Calculated properties

Calculations on Mo((CH3)3CN)2(N(CH3)2)2 adsorbed on Mo(110) precovered with 14.3 Al per nm² (1.75 nm² of surface per periodic cell) with rev-vdW-DF2 yield a smallest bond length between Mo of the adsorbate and Al of the surface of 2.63 Å, a smallest bond length between N of the adsorbate and Al of the surface of 1.93 Å, a length of the longest C-C bond within the adsorbed species of 1.55 Å, a maximum Mo-N bond length within the adsorbate of 2.32 Å and a maximum C-N bond length within the adsorbate of 1.51 Å.